Compound	Space group	System	Functional	Remark	Result
Si3N4 on the polar faces of Al0.25Ga0.75N	-	N atom (bonded to 1 H at 1.05 Å, 1 N at 1.52 Å and 2 Si at 1.92 to 1.96 Å; 1.5 Å from the defect's centre; 2.2 Å into the amorphous Si3N4 from the interface at the metal face (0001) of Al0.25Ga0.75N) at an N dangling bond (backed by two Si and one Ga) (charge +1; 1.4 Å into the amorphous Si3N4 from the interface at the metal face (0001) of Al0.25Ga0.75N) in a stack	PBEsol ΔSCF on HSE06 geometries	atoms' shifts narrowly missed their lab check; one small model of the interface	N 1s core-level shift (CLS) referenced to the same atom in the defect-free cell 3.01 eV; N 1s binding-energy shift excluding final-state screening, vs. the same atom with no defect 3.47 eV; final-state contribution to the N 1s core-level shift relative to the same atom without the defect -0.46 eV
Nb	Im-3m	Cr on Nb's site at the 1/2⟨111⟩ screw dislocation, Burgers vector 1/2⟨111⟩, line along ⟨111⟩, one defect per 8.5 Å of line	DFT (PBEsol)	-	Cr nearest-neighbour distance at the dislocation core 2.64 Å; Löwdin Q(Cr), core site 0.34 e; distance of the lowest-energy site from the dislocation core centre 8.9 Å; excess Voronoi cell volume at its preferred segregation site in the solute-free core -0.6 %
zinc-blende boron nitride	-	vacancy–C defect pair (Vac_{B}–C_{B}), charge +1, spin 3/2, about Cs symmetry, nucleus: N with 1 C at 1.45 Å and 2 B at 1.56 Å, 2.82 Å from the atom with the most spin	HSE06 hybrid DFT	-	isotropic ¹⁴N hfcc 18.5 MHz; nitrogen-14 anisotropic hyperfine parameter (A∥ − a)/2 7.31 MHz; e²Qq/h (¹⁴N) 2.38 MHz; EFG asymmetry parameter η 0.27; Voronoi atomic spin population ρ 0.395 electrons; spin-up minus spin-down s occupation in the atom's PAW sphere 0.024 electrons
bilayer MoSSe along the AbA BcB → AbA CaC sliding path (bottom layer S-Mo-Se, top layer Se-Mo-S, read upward)	-	under -2% biaxial strain, stacking listed bottom to top, anions in uppercase	rev-vdW-DF2	not checked against measurements; sensitive to the choice of valence shells	Frenkel-Kontorova shear soliton energy 0.920 eV/nm; tensile domain wall energy γ_DW from the Frenkel-Kontorova model 1.468 eV/nm; Frenkel–Kontorova soliton width for a tensile wall 6.96 nm
reaction Si2Cl6* → 2 SiCl3* on Si-terminated C54-TiSi2(111) precovered with 8.8 Si per nm²	-	slab cell with a surface area of 1.36 nm²	optB88-vdW//rev-vdW-DF2	not checked against measurements	reaction energy at infinite separation of the adsorbed species -1.00 eV
Sn-substituted Ti(0001) (one host atom replaced in the top layer)	-	-	rev-vdW-DF2	this method missed its lab check on pure metals; magnetic, but relaxed without spin	Sn-for-Ti substitution energy vs. α-Sn(s) and Ti(s) -2.31 eV
reaction Ru(EtCp)2(g) + AlH3(N(CH3)3)(g) → RuAl(s) + 23/18 EtCpH(g) + 1/18 N(CH3)3(g) + 17/18 CH3NCH2(g) + 3 C2H4(g)	-	EtCpH: 1-ethylcyclopentadiene	ωB97M(2) with measured sublimation enthalpies and rev-vdW-DF2's formation energy of the solid	the same calculation in ωB97M-V missed its lab check	enthalpy change of the reaction at 298 K 2.10 eV
one Sb atom filling a single Si vacancy 5.0 Å beneath the Si/Ti-terminated (210) facet of TiSi	-	in the b < c < a setting	RPBE on rescaled rev-vdW-DF2 geometries	the same calculation in rev-vdW-DF2 missed its lab check on pure metals	reaction energy of Sb-for-Si substitution by SbH3 gas, with 3/2 H2(g) and solid Si as by-products 0.92 eV
beta-silicon nitride	-	O–B defect pair (O_{N}–B_{Si}), at the N site with 3 Si neighbors (average distance 1.74 Å), spin moment 1 μB in the -1 charge state and 0 μB in the -2 charge state, with the -2 charge state in a metastable structure	HSE06 hybrid DFT	one charge is never the lowest (negative U); the pair isn't bound at some charges; such energies were too low in their lab check	vertical photoionisation energy for electron release from charge state -2 2.38 eV; vertical transition energy for radiative hole capture, initial charge state -2 3.39 eV
hydroxylated α-cristobalite SiO2(101) (single silanols, 4.9 OH/nm²)	-	reaction Y-O-H* + Zr(NMe2)4 → Y-O-Zr(NMe2)3* + HNMe2 (next cycle's ligand exchange; following O-H* + YCp3 → O-Y(C5H5)2* + CpH and then O-Y(C5H5)2* + H2O → O-Y(C5H5)(OH)* + CpH and then O-Y(C5H5)(OH)* + H2O → O-Y(OH)2* + CpH; the grafted Y is bonded to three O and one OH of the surface), A_cell = 1.63 nm²	HSE06-D3(BJ)//r²SCAN+rVV10	r2SCAN+rVV10 missed its lab check on barriers; a barrierless path may exist; a lower path may exist; a surface group had already gained or lost an atom, unlike in the equation; the starting fragment isn't quite the equation's	activation energy from the adsorbed state 0.48 eV; ΔE‡ relative to separated reactants -1.41 eV; E(TS) − E(adsorbed products) 0.90 eV; overall energy barrier including desorption (largest rise from any state to a subsequent one) 0.90 eV
amorphous Al2O3 with 7.2 OH per nm²	-	N atom (in C16H41N4Ta; bonded to H, 2 C and Ta) of reacted Ta(NtBu)(NEt2)3 (turned into C16H41N4Ta (with H2 from the slab, on O)), coverage 0.45 per nm²	r²SCAN on r²SCAN+rVV10 geometries	one small patch, and a learned potential made the glass; the surface is metastable, as it has a lower form; other products may be lower	Q_Bader of N (ground state) -1.20 e; Bader charge of N with the core hole (hole charge included) -1.22 e; extra electrons in the adsorbate's Bader volumes with the core hole relative to the ground state (overestimate of charge transfer) 0.09
lone manganese adatom on monolayer WS2	-	-	DFT (PBEsol)	the same calculation in r2SCAN+rVV10 missed its lab check on metal adatoms; functionals disagree on its spin	E_b of the adatom relative to the free atom (negative = bound) -1.236 eV
fluorite calcium fluoride	-	As-for-F substitution (As_{F})	r2SCAN meta-GGA	-	As off-site displacement, q = 0 1.68 Å
oxidative addition Ir(CH2CHCH2)(CO)3(g) + SiH4(g) → IrH(CH2CHCH2)(SiH3)(CO)3(g)	-	-	ωB97X-D3(BJ)	-	atomic charge of Ir in the first reactant from Hirshfeld population analysis 0.07 e; separation between the Si and H atoms of the second reactant's reacting bond 1.48 Å; Mayer bond order of the reacting Si-H bond in the second reactant 0.96; Hirshfeld charge at the Si center of the second reactant 0.29 e
zircon-type hafnium orthosilicate	-	Sb-for-Hf substitution (Sb_{Hf}), charge 0, spin 1/2, about D2d symmetry, nucleus: O with 1 Si at 1.62 Å and 2 Hf at 2.11 to 2.27 Å, 4.54 Å from the atom with the most spin, mean of 4 alike	HSE06 hybrid DFT	this charge is never the stable one	¹⁷O A-tensor eigenvalue of smallest magnitude -5.18 MHz; intermediate-magnitude principal value of the ¹⁷O hyperfine tensor -5.24 MHz; largest-magnitude principal value of the ¹⁷O hyperfine tensor -10.7 MHz; core-polarization contribution to the ¹⁷O isotropic hyperfine coupling constant 1.35 MHz
metallic rhodium	Fm-3m	under uniaxial tension along [221], all other stress components relaxed	r2SCAN meta-GGA	-	minimum phonon frequency over q-points commensurate with a small supercell at a tensile strain of 5% (excluding acoustic modes at Γ, imaginary given as negative) 2.61 THz; minimum phonon frequency over q-points commensurate with a small supercell at a tensile strain of 7.5% (excluding acoustic modes at Γ, imaginary given as negative) 1.05 THz